According to r2SCAN, a neutral scandium vacancy (10-fold site) in C1 Sb2 Sc4 in I4/mmm, no. 139 (35-atom cell) has an electronic density of states near the Fermi level (within about 0.4 eV) of 0.647 states/eV per atom.

At the r2SCAN level, manganese replacing copper in Cu1 O1 in P4₂/mmc, no. 131 (1 in 16) (remark: doubtful: the cells may be in different spin or electronic states, so their differences needn't come from the stated change) shows an electronic density of states near the Fermi level (within about 0.4 eV) of 0.221 states/eV per atom.

According to r²SCAN+SOC, a neutral H interstitial in ZrTa2 in Fd-3m (24-atom cell) has an electronic density of states near the Fermi level (within about 0.4 eV) of 1.524 states/eV per atom.

At the HSE06 level, Bi5 La8 Si1 in I4̄, no. 82 shows an electronic density of states near the Fermi level (within about 0.4 eV) of 0.794 states/eV per atom.

According to OFR2, N1 V2 Zn1 in R3̄m, no. 166 has an electronic density of states near the Fermi level (within about 0.4 eV) of 0.702 states/eV per atom.

At the r2SCAN level, a neutral barium vacancy (11-fold site) in Ba6 Rh1 Sb2 in P31m, no. 157 (27-atom cell) (remark: doubtful: a label or description may not fit the structure that was computed) shows an electronic density of states near the Fermi level (within about 0.4 eV) of 0.695 states/eV per atom.

According to HISS, La4 O7 Rh1 in C2/m, no. 12 has an electronic density of states near the Fermi level (within about 0.4 eV) of 0.062 states/eV per atom.

At the HSE06 level, a neutral titanium vacancy in N6 Sc3 Ta1 Ti2 in C2/m, no. 12 (36-atom cell) shows an electronic density of states near the Fermi level (within about 0.4 eV) of 0.206 states/eV per atom.

At the PBEsol level, perovskite-type TbRh₃B shows an electronic density of states near the Fermi level (within about 0.4 eV) of 1.786 states/eV per atom, a spin polarization near the Fermi level of -75.05 % and a maximum atom-resolved spin moment of 6.033 Bohr magnetons.

At the AM05 level, a neutral copper vacancy (next to 2 Au and 10 Cu) in Au1 Cu5 in P6̄2m, no. 189 (36-atom cell) shows an electronic density of states near the Fermi level (within about 0.4 eV) of 0.305 states/eV per atom.

According to rVV10, a neutral tin vacancy (site 1 of 2) in Pt1 Se10 Sn4 in P3̄m1, no. 164 (45-atom cell) has an electronic density of states near the Fermi level (within about 0.4 eV) of 0.287 states/eV per atom.

At the r²SCAN-L level, a neutral gold vacancy in Ag2 Au1 In1 in P3̄m1, no. 164 (36-atom cell) (remark: doubtful) shows an electronic density of states near the Fermi level (within about 0.4 eV) of 0.288 states/eV per atom.

According to HSE06, germanium replacing gallium in Au1 Ga1 Hf4 N2 in P6̄m2, no. 187 (1 in 4) has an electronic density of states near the Fermi level (within about 0.4 eV) of 0.253 states/eV per atom.

According to OFR2, Pt2 Sc1 Sn1 in P6₃/mmc, no. 194 has an electronic density of states near the Fermi level (within about 0.4 eV) of 0.414 states/eV per atom.

At the PBEsol level, Hf2 N4 Nb1 V1 in P3m1, no. 156 shows an electronic density of states near the Fermi level (within about 0.4 eV) of 0.375 states/eV per atom.

According to r2SCAN, MoPt2Ge3 in Pmc21 has an electronic density of states near the Fermi level (within about 0.4 eV) of 0.233 states/eV per atom.